Simulation summary

Formula & Case & Theory & Remark & Result \\
\hline
a-Si3N4 surface bearing 4.3 NH2 groups and 4.3 NH groups per nm² & reaction N-H* + Ru(PhEt)(Et-chd) → N-Ru(PhEt)(Et-chd·H)* (Ru(PhEt)(Et-chd) = (1-ethyl-1,4-cyclohexadiene)(ethylbenzene)ruthenium), A = 1.16 nm² per cell & ωB97M-V//r²SCAN+rVV10 & r2SCAN+rVV10 missed its lab check on barriers; a lower path may exist; crowded by its periodic images; its edge-sharing tetrahedra may be unusually reactive; one patch of a glass that a learned potential made; the slab has a lower form & activation barrier (from the adsorbed state) 2.27 eV \\
Co(0001)-(1×1)-H with H in fcc sites & reaction aniline → NHPh* + H* (by N-H scission), A = 0.84 nm² per cell & r²SCAN+rVV10 & this method missed its lab check on barriers & activation barrier (from the adsorbed state) 2.12 eV; transition-state energy (relative to the separated reactants) 1.40 eV \\
AlN(10-10) surface terminated by one NH2 per top-layer Al and one H per top-layer N & reaction N-H* + Hf(NEtMe)4 → N-Hf(NEtMe)3* + HNEtMe (first ligand exchange), A = 0.93 nm² per surface cell & HSE06-D3(BJ)//r²SCAN+rVV10 & r2SCAN+rVV10 missed its lab check on barriers; crowded by its periodic images & activation barrier (from the adsorbed state) 0.80 eV; transition-state energy (relative to the separated reactants) -0.52 eV; reverse barrier (from the adsorbed products) 0.41 eV; overall barrier (largest rise from any state to a later one, desorption included) 0.80 eV \\
α-cristobalite SiO2(101) with 4.9 Si-H per nm² & reaction Ru(tmm)(CO)3 → Ru(tmm)(CO)2* + CO (Ru(tmm)(CO)3 = tricarbonyl(trimethylenemethane)ruthenium), 1.63 nm² cell & optB88-vdW//r²SCAN+rVV10 & r2SCAN+rVV10 missed its lab check on barriers; a higher saddle may lie on the way & activation barrier (from the adsorbed state) 1.79 eV; transition-state energy (relative to the separated reactants) 1.24 eV \\